{"compound": "α-cristobalite SiO2(101) with 4.9 single silanols per nm²", "system": "band of the Si-O stretch of OH bonded to Si (mixed with the bend of OH bonded to Si; the lower in wavenumber of 2 such; one mode per cell) at the reacting site after the step Hf-O-H* + SiH3(NiPr2) → Hf-O-SiH3* + HNiPr2 (earlier: HfCl4 binds at O-H and loses Cl as HCl, then H2O replaces the grafted group's Cl with OH, releasing HCl (three times)), 1.6 nm² cell", "method": "GGA-PBEsol", "remark": "such values missed their lab check in r2SCAN+rVV10; the product may have lower forms", "harm. freq. [cm^-1]": 938}